crystal, space group, system, functional, remark, result
C3Hf2Ti, No. 164, interstitial He atom, DFT (r2SCAN), -, change of the cell's net moment with one He atom added 0.00 μB
GeNa2S4Zn, No. 82, -, r²SCAN+rVV10, -, elongation of the equilibrium shape 1.07; flatness of the equilibrium shape 1; formation energy of a 5 nm particle -0.887 eV per atom; share of the equilibrium shape on {001} 2.6 %
Cd2InPt(0001) slab, No. 194, -, RPBE, -, surface energy 0.61 J/m²
HoKO2, No. 166, -, hybrid DFT (HSE06), 4f levels left out, calculated band gap 5.58 eV